- C-decorated asymmetric Σ75 (3 -4 0)/(2 -11 10) GB (52.2°) in fcc Rh, lowest arrangement found, 5.54 solute atoms per nm²: DFT-PBEsol (remark: not checked against measurements; the solute changed the boundary's structure; a lower structure may exist) segregation energy from its most stable site in bulk Rh (negative if bound) (mean per solute atom) -0.68 eV